{"compound": "anti-K2NiF4-type Ca4As2O", "system": "uniaxially strained by +2% along [001]", "method": "TPSS", "hole eff. mass (directional harmonic avg.) [m_0]": 0.327}
{"compound": "Cs2Se3", "space_group": "Cmc21", "method": "PBE", "hole eff. mass (directional harmonic avg.) [m_0]": 2.538}
{"compound": "ZnSnO2", "space_group": "P4mm", "method": "LDA (VWN)", "remark": "doubtful", "hole eff. mass (directional harmonic avg.) [m_0]": 1.047}
{"compound": "CdMgC2S6", "space_group": "R-3", "system": "(0001) in-plane biaxial strain of +0.5%", "method": "r²SCAN", "hole eff. mass (directional harmonic avg.) [m_0]": 1.136, "ΔE vs. the undeformed cell [meV per atom]": 0.317, "average in-plane normal stress (+ tensile, − compressive) [GPa]": 0.582}
{"compound": "LiMnAsO4", "space_group": "I-4", "method": "PBE", "remark": "doubtful", "hole eff. mass (directional harmonic avg.) [m_0]": 8.820}
{"compound": "cubic K2SnBr6", "system": "external pressure of 2 GPa", "method": "GLLB-SC", "remark": "doubtful", "hole eff. mass (directional harmonic avg.) [m_0]": 1.046}
{"compound": "K2TaNbO6", "space_group": "P4mm", "system": "+2% biaxial strain in the (001) plane", "method": "revPBE", "remark": "doubtful", "hole eff. mass (directional harmonic avg.) [m_0]": 1.585}
{"compound": "ScTiTaO6", "space_group": "P4_2nm", "method": "PBE", "hole eff. mass (directional harmonic avg.) [m_0]": 2.357}
{"compound": "cubic CaF2", "method": "revPBE", "hole eff. mass (directional harmonic avg.) [m_0]": 2.131}
{"compound": "W2MoO9", "space_group": "P-3m1", "system": "uniaxially strained by +1.6% along [0001]", "method": "r²SCAN", "remark": "doubtful", "hole eff. mass (directional harmonic avg.) [m_0]": 1.685}
{"compound": "SnSi4C5", "space_group": "I-4m2", "system": "(100) in-plane biaxial strain of -1.5%", "method": "GFN1-xTB (tight binding)", "hole eff. mass (directional harmonic avg.) [m_0]": 0.810, "ΔE vs. the undeformed cell [meV per atom]": 7.405, "average in-plane normal stress (+ tensile, − compressive) [GPa]": -6.918}
{"compound": "HfZr2SiO8", "space_group": "C2/m", "system": "uniaxially strained by -1% along [100]", "method": "PBEsol", "hole eff. mass (directional harmonic avg.) [m_0]": 2.502, "ΔE vs. the undeformed cell [meV per atom]": 0.566, "uniaxial stress (+ tensile, − compressive) [GPa]": -1.415}